Simulation summary

crystal  symmetry  theory  density of states within about 0.4 eV of the Fermi level [states/eV per atom]
TaB₂ (tantalum diboride)  P3̄m1, trigonal  mBEEF  0.324